Computed values

| Compound | Symmetry | Case | experiment | Theory | Remark | Result |
|---|---|---|---|---|---|---|
| orthorhombic MnMo(0 1 0) | No. 65 | d_slab = 6.4 Å | - | DFT-PBE | doubtful: it includes the strain energy of another functional's geometry | E_surf 2.7 J/m^2 |
| rhombohedral Bi2Te2S | No. 160 | two-dimensional structure, 2L | - | PBE+D3(BJ) | doubtful | electron affinity 4.1 eV |
| orthorhombic Pd2GeSi(1 0 0) | No. 31 | d_slab = 7.0 Å | - | DFT-PBEsol | - | E_surf 1.4 J/m^2 |
| tetragonal NiCoHfSi2(1 0 0) | No. 119 | d_slab = 7.5 Å | - | RPBE | - | E_vac − EF 4.1 eV |
| triclinic Ni3LiNa2O6(0 0 1) | No. 2 | d_slab = 6.2 Å | - | DFT-PBEsol | - | avg. NN distance rNN 1.966 Å; film thickness t from the outermost nuclear positions 4.552 Å; closest atom–atom distance 1.866 Å |
| monoclinic Ga3In3As2Sb4 | No. 8 | - | - | DFT-r2SCAN | doubtful: it includes the strain energy of another functional's geometry | E_f -0.3 eV atom⁻¹ |
| orthorhombic SnSi2Ge3(0 1 0) | No. 44 | H-capped slab of thickness 18.0 Å | - | SCAN | - | electron affinity 3.6 eV |
| CuPt-ordered AlGaAs2(11-20) | - | d_slab = 12.1 Å | - | revPBE+D3(BJ) | - | electron affinity 4.1 eV |
| 2H-molybdenum diselenide | - | point defect Mo_{Se}⁰, biaxial ε∥ = +3.6% on (0001), 24 atoms/cell | undoped MoSe2 (2H, P63/mmc): band gap 1.1 eV (indirect, bulk) | DFT (LDA) | - | calculated widest DOS gap near the Fermi level EF 0.268 eV; calculated E_LUMO − E_HOMO 0.000 eV |
| rhombohedral Zr2CN | No. 166 | - | - | DFT-PBE | - | E_f -1.4 eV atom⁻¹ |
| cubic zirconium (Zr) | No. 225 | (1 1 1) slab, d_slab = 12.9 Å | Zr (α (hcp), P63/mmc): mean surface energy 1.9 J/m² | MEAM (force field) | - | E_surf 2.1 J/m^2 |
| trigonal Hg3MgCd4S4Se4 | No. 156 | - | - | DFT-PBEsol | - | average volume per atom 26 Å^3/atom |
| Ru2Pt | R32 | Au substituting for Ru (next to 6 Pt and 6 Ru), 1 in 16 | - | DFT-PBEsol | - | density of states within about 0.4 eV of the Fermi energy 1.164 states/eV per atom |
| LiBO2 | P21/c | neutral O vacancy (3-fold site), 32-atom cell, from the pure elements | - | rSCAN | doubtful: it includes the strain energy of another functional's geometry | defect formation energy 6.3 eV |
| TiZrCN | P4/mmm | neutral Ti vacancy, 32-atom cell, from the pure elements | - | PET-MAD-S 1.6 (machine-learned potential) | - | defect formation energy 4.5 eV |
| tetragonal SnSiO4(1 0 0) | No. 113 | d_slab = 9.1 Å | - | HSE06@PBE | - | ionization potential (IP) 8.8 eV |
| GeSiO4 | P-421m | (001) surface, 11.1 Å film | - | optB88-vdW | - | ionization potential (IP) 6.4 eV |
| Pt4GeSi | C2/m | - | - | DFT-PBEsol | - | closest atom–atom distance 2.443 Å |
| InGa2N3 | P63mc | O substituting for N (next to 1 Ga and 3 In), 1 in 18 | - | DFT (LDA) | - | calculated widest DOS gap near the Fermi level EF 0.253 eV; calculated E_LUMO − E_HOMO 0.000 eV |
| TaNbP2 | Imm2 | Hf substituting for Ta, 11.1% Hf | - | DFT-r2SCAN | - | unit-cell parameter a 3.327 Å; cell parameter along the b axis 3.344 Å; lattice parameter c 11.47 Å; mean dopant–neighbour distance over the 6 closest atoms 2.577 Å; atomic volume change ΔΩ/Ω0 0.739 % |
| rhombohedral NiCoSi4 | No. 166 | - | - | DFT-PBEsol | - | density of states within about 0.2 eV of the Fermi energy 0.180 states/eV per atom |
| Pd2Ge | P31m | Si substituting for Ge (site 1 of 2), 1 in 9 | - | DFT-PBEsol | - | density of states within about 0.4 eV of the Fermi energy 0.233 states/eV per atom |
| MAX-phase AlTi2N | - | - | - | DFT (LDA) | doubtful: it includes the strain energy of another functional's geometry | E_f -1.5 eV atom⁻¹ |
| monoclinic ZnCdCl4 | No. 10 | two-dimensional structure, number of layers: 1 | - | DFT-PBE | - | ionization potential (IP) 7.8 eV |
| orthorhombic Al3NPAs | No. 44 | point defect Sn_{Al} (site 1 of 3), sublattice concentration 1/15 | - | PBEsol+D3(BJ) | doubtful: it includes the strain energy of another functional's geometry | ΔE_sub 1.5 eV |
| alpha-silver(II) fluoride | No. 61 | two-dimensional structure, 4L | - | DFT (LDA) | - | energy of cleavage 0.7 J/m^2 |
| orthorhombic In2B(0 0 1) | No. 58 | d_slab = 9.5 Å | - | DFT-PBE | - | avg. NN distance rNN 2.323 Å; film thickness t from the outermost nuclear positions 8.034 Å; closest atom–atom distance 2.299 Å |
| monoclinic zirconium triselenide (ZrSe3) | No. 11 | point defect V_{Zr}⁰, Se-rich environment, 32 atoms per supercell | - | DFT-r2SCAN | doubtful: it includes the strain energy of another functional's geometry | defect formation energy 2.4 eV |
| monoclinic ZrHfAs2Br2 | No. 10 | two-dimensional structure, 2L | - | DFT (LDA) | - | density of states within about 0.2 eV of the Fermi energy 0.248 states/eV per atom |
| TiCrN2 | P4/mmm | (110) surface, 4.2 Å film | - | DFT-PBEsol | - | density of states within about 0.2 eV of the Fermi energy 0.517 states/eV per atom; degree of spin polarisation around EF 18.48 %; maximum atom-resolved spin moment 1.637 μ_B |
| monoclinic InBi2Sb3Te9 | No. 8 | two-dimensional structure, 2L | - | PBE+D3(BJ) | - | calculated minimum direct band gap 0.434 eV |
| Sn3GeHfSiN8 | Pm | - | - | PET-OMat-S (machine-learned potential) | - | average volume per atom 15 Å^3/atom |